P63mc phase of GaN incorporating 2.7×10²¹ Ti atoms per cm³ in place of 6.25% of its Ga atoms, periodic array of neutral dopants, undoped r2SCAN lattice, site symmetry m, no SOC
functional: r²SCAN
remark: not checked against measurements; another form is close in energy, and other methods may prefer it; dopant states pin the Fermi level, so the carrier count is an estimate
band center of the lowest majority-spin Ti d-derived CB state above the valence-band maximum: 3.31 eV
low-energy edge of the first majority-spin titanium d level in the conduction band, referenced to the valence band top: 2.93 eV
top of the lowest spin-majority Ti d-derived band in the CB, measured from the VBM: 3.79 eV
fractional occupation of the lowest-energy majority-spin Ti d level in the CB: 46 %
Ti weight of the lowest majority-spin Ti d level in the conduction band: 82 %